First-principles data

- ReUB<sub>3</sub> [P6<sub>3</sub>/mmc], scandium on the uranium site, on 1 of 12 sublattice sites: r²SCAN+D3(BJ)+SOC (remark: doubtful: it includes the strain energy of another functional's geometry) ΔE<sub>sub</sub> 0.36 eV
- Mo<sub>3</sub>Zr<sub>2</sub>Si<sub>4</sub> [P2<sub>1</sub>/c], (010) slab, slab thickness = 13.4 Å: TASK density of electronic states g(E) within roughly 0.2 eV on either side of the Fermi level 0.494 states/eV per atom
- Sn2SSe2Te [C2/m], neutral Se vacancy, 24-atom cell, from the pure elements: SevenNet-0+D3(BJ) (machine-learned potential) energy of formation 1.09 eV
- NbRuO<sub>4</sub> [I4<sub>1</sub>md], (110) slab, slab thickness = 4.8 Å: HSE06 electron affinity χ 5.69 eV
- BaOsTeO6 [P312]: PBEsol maximum local spin moment 1.515 μB
- TlCaTeI, sulfur on the iodine site in a sheet, on 1 of 9 sublattice sites: LDA (remark: doubtful) electron affinity χ 6.13 eV
- Ag3SiTe4 [I-42m], (100) surface, 6.2 Å film: HSE06 calculated energy band gap 0.00 eV
- V2Pt3Zn [P4/mmm], (110) surface, 5.8 Å film: BLYP (remark: doubtful: it includes the strain energy of another functional's geometry) surface energy 1.67 J/m²